First-principles data

LiBS₂O₈ [No. 7]; DFT-r2SCAN; average QTAIM charge of Li: 0.92 e; average QTAIM charge of B: 2.46 e; average QTAIM charge of S: 4.10 e; average QTAIM charge of O: -1.45 e
hafnium ruthenium aluminum silicide (Hf₃RuAl₃Si₂) [No. 189]; DFT-r2SCAN; net magnetization: 0.0 μ_B/atom
YMnGeO5 [P-1]; r2SCAN+U; bulk elastic modulus: 143 GPa
mercury zinc sulfide (HgZn₂S₃) [No. 43]; DFT-r2SCAN; band gap pressure coefficient: 41.5 meV/GPa; theoretical volume deformation potential of the band gap aV: -2.95 eV; theoretical direct band gap deformation potential ∂Eg,dir/∂ln V: -2.95 eV; K: 71.1 GPa